crystal & symmetry & system & method & remark & result \\
\hline
In3Al3Se2Te4 & Cm & - & rev-vdW-DF2 & - & volume per atom 32.0 Å³/atom \\
monoclinic S$_{2}$Sb$_{4}$SeTe$_{3}$ & Cm, No. 8 & ultrathin sheet, 1 ML & mTASK & doubtful & VBM depth below vacuum 6.03 eV \\
orthorhombic ordered Zr$_{1.25}$Ti$_{0.75}$N & Pmm2, No. 25 & neutral H in an interstitial position, supercell size: 36 atoms, reference: pure elements & r²SCAN & doubtful: a label or description may not fit the structure that was computed & ΔE$_{f}$ -0.62 eV \\
tetragonal In$_{2}$Pd$_{9}$Y & P4/mmm, No. 123 & neutral Y antisite on the In site, supercell size: 24 atoms, reference: pure elements & r²SCAN+SOC & doubtful: it includes the strain energy of another functional's geometry & ΔE$_{f}$ -1.66 eV \\